Computed values

beta-silver cadmium iodide [I-4, no. 82] by r2SCAN+rVV10 => total magnetic moment per atom 0.0 μ_B/atom